{"formula": "HfSiF8", "sg": "P42/m", "xc": "r2SCAN+rVV10", "calculated band gap [eV]": 6.75}
{"formula": "TiNb2O4", "sg": "P1", "xc": "r2SCAN+U", "volume [Å³/atom]": 11.8}
{"formula": "SrBeO₂", "sg": "I4̄2d, no. 122", "xc": "r2SCAN meta-GGA", "calculated least direct gap [eV]": 5.46}
{"formula": "MnFe₂O₄", "sg": "R3̄, no. 148", "xc": "r2SCAN meta-GGA", "formation energy [eV/atom]": -1.74, "observed": "MnFe2O4 (cubic, Fd-3m): formation enthalpy -1226 kJ/mol, or -1.815 eV/atom (298 K)"}
{"formula": "Ca₇Cd₂₅Al₁₆As₁₆S₃₂", "sg": "R3m, no. 160", "xc": "HSE06 hybrid DFT", "calculated band gap [eV]": 1.81}
{"formula": "NaNi₄O₈", "sg": "C2/m, no. 12", "case": "(1 0 0) surface", "xc": "r2SCAN meta-GGA", "surface energy [J/m2]": 0.64}
{"formula": "Ni₂ZnAs₂", "sg": "Pnnm, no. 58", "xc": "r2SCAN+rVV10", "net magnetic moment [μB/atom]": 0.00}
{"formula": "La₂Nb₆W₃Te₃O₃₆", "sg": "P3̄m1, no. 164", "xc": "r2SCAN meta-GGA", "formation energy [eV/atom]": -2.34}
{"formula": "ScW₂N₅", "sg": "P3̄, no. 147", "xc": "r2SCAN meta-GGA", "remark": "the magnetic order is undecided", "largest atomic moment [μB]": 0.19, "magnetisation [T]": 0.04, "size of the spin polarisation at Fermi level [%]": 30, "lead of parallel spins over the best other order [meV per magnetic atom]": 0.0}
{"formula": "Ir₂O₃", "sg": "Imma, no. 74", "xc": "r2SCAN meta-GGA", "volume [Å³/atom]": 11.2}
{"formula": "Sc₄AsTe₃", "sg": "Cmmm, no. 65", "xc": "r2SCAN meta-GGA", "formation energy [eV/atom]": -1.40}
{"formula": "InHf₃N₅", "sg": "Cm, no. 8", "xc": "r2SCAN meta-GGA", "formation energy [eV/atom]": -1.41}
{"formula": "YFe2AlC", "sg": "Cmcm", "case": "double counting: fixed, bands: pbesol, kelvin: 600", "xc": "PBEsol+DMFT at 600 K with a fixed double counting, paramagnetic", "paramagnet's gap by DMFT [eV]": 0.0, "mass enhancement by DMFT": 2.70, "electronic heat capacity coefficient γ by DMFT, per formula unit [mJ/(mol K²)]": 67.3, "paramagnet's largest lasting local moment along one axis by DMFT [μB]": 0.90, "largest instantaneous local moment along one axis by DMFT [μB]": 1.93}
{"formula": "Ba₂Sb₂Te₅", "sg": "I4/mmm, no. 139", "xc": "r2SCAN meta-GGA", "formation energy [eV/atom]": -0.78}
{"formula": "WB₆", "sg": "P1̄, no. 2", "xc": "r2SCAN meta-GGA", "volume [Å³/atom]": 8.4}
{"formula": "K2Cu4Fe2S5", "sg": "Cmmm", "xc": "r2SCAN meta-GGA", "net magnetic moment [μB/atom]": 0.00}
{"formula": "ZrTa₂O₇", "sg": "P1̄, no. 2", "xc": "r2SCAN+rVV10", "density [g/cm³]": 7.71, "energy above competing phases [meV/atom]": 46, "cohesive energy [eV/atom]": 7.55}
{"formula": "CaMg₃VO₅", "sg": "R3m, no. 160", "xc": "r2SCAN+U", "volume [Å³/atom]": 10.3}
{"formula": "CaGe₂Br₆", "sg": "P3̄1m, no. 162", "xc": "r2SCAN meta-GGA", "shear modulus [GPa]": 12, "Young's modulus [GPa]": 33}
{"formula": "BiScTe₃", "sg": "C2/m, no. 12", "xc": "r2SCAN+rVV10", "calculated least direct gap [eV]": 1.07}
{"formula": "CsMg(BF4)3", "sg": "R-3c", "xc": "r2SCAN meta-GGA", "net magnetic moment [μB/atom]": 0.00}
{"formula": "Lu3Be2Si3", "sg": "Cmcm", "xc": "r2SCAN meta-GGA", "shear modulus [GPa]": 75.6, "Young's modulus [GPa]": 180}
{"formula": "BaCu2Si2O7", "sg": "Pnma", "xc": "r2SCAN meta-GGA", "net magnetic moment [μB/atom]": 0.00}
{"formula": "Fe8Ge", "sg": "I4/mmm", "xc": "r2SCAN meta-GGA", "largest atomic moment [μB]": 2.82, "magnetisation [T]": 2.28, "size of the spin polarisation at Fermi level [%]": 51, "lead of parallel spins over the best other order [meV per magnetic atom]": 87}